First-principles data

* Hf5MoC4N2 in C2/m, on the lattice of Hf5ZrC4N2: DFT (r2SCAN) calculated E_gap 0.0 eV
* orthorhombic Pd3Co2 in Cmmm, orthorhombic: PBEsol+SOC calculated E_gap 0.0 eV